Calculated properties

ZrSSe in P3m1, neutral antisite sulfur on the selenium sublattice (site 1 of 4), 36-atom cell, from the pure elements; rVV10; energy of formation -0.57 eV
AlZrSr$_{2}$O$_{6}$ in Fm-3m, neutral antisite zirconium on the strontium sublattice, 30-atom cell, from the pure elements; MACE-MPA-0 (machine-learned potential); energy of formation -3.78 eV
Co$_{9}$B$_{2}$Ge$_{4}$ in I-42m, neutral interstitial hydrogen, 30-atom cell, from the pure elements; r²SCAN+rVV10 (remark: doubtful: it includes the strain energy of another functional's geometry); energy of formation 0.07 eV
CuIr$_{2}$Ta in I4/mmm, neutral antisite tantalum on the copper sublattice, 32-atom cell, from the pure elements; PBEsol; energy of formation -0.72 eV